Computed values

B6 Fe2 Nd5 (R-3m, rhombohedral) by r²SCAN => elastic shear modulus 60.7 GPa, modulus of elasticity in tension 144 GPa, Poisson's ratio σ 0.19, ρ 6.96 g/cc, inverse volume compressibility 68.7 GPa, Ranganathan–Ostoja-Starzewski anisotropy index 1.3